- zinc-blende InP in F-43m, Pt on In's site, charge +1, spin 1, about Cs symmetry, nucleus: Pt with 4 P at 2.32 to 2.36 Å, part of the defect and with the most spin: HSE06 hybrid DFT (remark: transition-metal guests' couplings missed their lab check; the ground state is unsure; much of the isotropic part may be the PAW potential's error; the orbital term is left out, and may be large) isotropic ¹⁹⁵Pt hyperfine coupling a -554 MHz
- wurtzite gallium nitride, platinum dopant on a gallium site (PtGa), charge -1, spin 1, about C3v symmetry, nucleus: Pt with 4 N at 2.09 to 2.18 Å, part of the defect and with the most spin: HSE06 hybrid DFT (remark: transition-metal guests' couplings missed their lab check; much of the isotropic part may be the PAW potential's error; the orbital term is left out, and may be large) isotropic ¹⁹⁵Pt hyperfine coupling a -575 MHz